DFT results

- AlN, (V<sub>Al</sub>–Sc<sub>Al</sub>) defect complex, charge -1, spin 1, about Cs symmetry, nucleus: Al with 4 N at 1.87 to 1.89 Å, 1.89 Å from the atom with the most spin, mean of 2 alike: DD-PBE0 on HSE06 geometries quadrupole coupling constant C<sub>Q</sub>(²⁷Al) 3.71 MHz, Voronoi atomic spin population ρ 0.004 electrons
- θ-Al<sub>2</sub>O<sub>3</sub>, (V<sub>Al</sub>–N<sub>O</sub>) defect complex, charge +1, spin 1/2, on the Al site with 4 O at a mean 1.77 Å and the O site with 3 Al at a mean 1.83 Å, about C1 symmetry, nucleus: Al with 6 O at 1.83 to 2.00 Å, 2.7 Å from the atom with the most spin: PBEsol on HSE06 geometries quadrupole coupling constant C<sub>Q</sub>(²⁷Al) 3.53 MHz, Voronoi atomic spin population ρ 0.017 electrons